Simulation summary

r²SCAN run on VZnAl2 (space group P4/mmm) finished: mean Bader basin volume (V) = 13.4 Å³, mean Bader basin volume (Zn) = 17.5 Å³, mean Bader basin volume (Al) = 13.4 Å³
r2SCAN+rVV10 run on Al(C4O4)(OH)·3H2O (space group P-1) finished: mean Bader charge (Al) = 2.61 e, mean Bader charge (H) = 0.65 e, mean Bader charge (C) = 0.88 e, mean Bader charge (O) = -1.34 e